TiAgAl₂ in I4̄m2, (100)-oriented surface, 5.8 Å film
functional: HSE12
density of states N(E) averaged over approximately E_F ± 0.2 eV: 0.453 states/eV per atom

BaBi₃ in Pm3̄m, (311)-oriented surface, 7.6 Å film
functional: r2SCAN+SOC
remark: doubtful
density of states N(E) averaged over approximately E_F ± 0.2 eV: 0.539 states/eV per atom

PdAu₂ in R3̄m
functional: AM05
density of states N(E) averaged over approximately E_F ± 0.2 eV: 0.439 states/eV per atom

PdIn2 in Fddd, (100) surface, 8.2 Å film
functional: hybrid DFT (HSE06)
density of states N(E) averaged over approximately E_F ± 0.2 eV: 0.319 states/eV per atom

Co₂Pd₂Ni₃ in R3m
functional: DFT (PBEsol)
density of states N(E) averaged over approximately E_F ± 0.2 eV: 1.296 states/eV per atom
spin polarisation near the Fermi level: -68.65 %
largest local magnetic moment (spin contribution): 1.861 μB

CaLaS₂ in P4/mmm, (110)-oriented surface, 17.2 Å film
functional: r2SCAN+SOC
density of states N(E) averaged over approximately E_F ± 0.2 eV: 0.305 states/eV per atom

Ni3Cu in C2/m
functional: DFT (r2SCAN)
density of states N(E) averaged over approximately E_F ± 0.2 eV: 0.936 states/eV per atom
⟨v_F⟩: 3.046 10⁵ m/s
spin polarisation near the Fermi level: -66.67 %
largest local magnetic moment (spin contribution): 0.705 μB

Ag₃TeS₃ in P2₁/m, (001)-oriented surface, 8.1 Å film
functional: HSEsol
density of states N(E) averaged over approximately E_F ± 0.2 eV: 0.221 states/eV per atom

MgAg₂Cu in I4̄m2, (100)-oriented surface, 7.9 Å film
functional: DFT (PBEsol)
density of states N(E) averaged over approximately E_F ± 0.2 eV: 0.317 states/eV per atom

HfTiPdCu in P4mm, (110) surface, 6.8 Å film
functional: DFT (PBEsol)
density of states N(E) averaged over approximately E_F ± 0.2 eV: 0.832 states/eV per atom

VRhSb in F4̄3m
functional: hybrid DFT (HSE06)
density of states N(E) averaged over approximately E_F ± 0.2 eV: 0.451 states/eV per atom
spin polarisation near the Fermi level: 29.39 %
largest local magnetic moment (spin contribution): 1.624 μB

MgSc₂Hf in R3̄m, (101̄0)-oriented surface, 9.2 Å film
functional: DFT-LDA
density of states N(E) averaged over approximately E_F ± 0.2 eV: 1.414 states/eV per atom